crystal & case & method & remark & result \\
\hline
formation of CHOH* and O* from HCOOH* on the Ir(111) slab with EtCp preadsorbed at a surface density of 1.9 nm⁻² & 1.61 nm² cell & RPBE//rev-vdW-DF2 & any barrier to entering the layer is left out & energy of the transition state relative to the gas-phase reactant 1.57 eV \\
reaction Ru(CH2CHCHCH2)(PhEt)* → Ru(PhEt)* + CH2CHCHCH2* on Ru(0001) precovered with 3.8 NH per nm² & 1.59 nm² cell, PhEt: ethylbenzene & rev-vdW-DF2 & this method missed its lab check on clean surfaces' barriers; the barrier may be far too high, as the path may not begin at the reactant's lowest pose; DFT didn't follow the whole path & energy of the transition state relative to the gas-phase reactant -1.53 eV; energy of the transition state less that on the clean surface, both relative to the gas 1.34 eV \\
the reaction Mo(acac)3* → Mo(acac)2* + acac* on Mo(110) precovered with 8.0 CO per nm² & 1.75 nm² cell, acac: acetylacetonate & optB88-vdW//rev-vdW-DF2 & the same calculation in rev-vdW-DF2 missed its lab check on clean surfaces' barriers; a lower path may have been missed; any barrier to entering the layer is left out & energy of the transition state relative to the gas-phase reactant -2.84 eV \\